| Formula | Space group | Case | Theory | Remark | ²⁷Al nuclear quadrupole coupling constant (NQCC) [MHz] | N↑ − N↓ in the atom's Voronoi cell [electrons] |
|---|---|---|---|---|---|---|
| wurtzite aluminum nitride | - | Mg-Mg pair (MgAl–MgAl), charge -1, spin 1/2, about Cs symmetry, nucleus: Al with 4 N at 1.86 to 1.89 Å, 1.86 Å from the atom with the most spin, mean of 2 alike | PBEsol on HSE06 geometries | - | 2.97 | 0.000 |
| alpha-alumina | R-3c | C-Y pair (CO–YAl), charge +1, spin 1/2, about C1 symmetry, nucleus: Al with 6 O at 1.84 to 1.97 Å, 2.88 Å from the atom with the most spin | PBEsol on HSE06 geometries | a lower, rearranged state exists | 4.18 | 0.007 |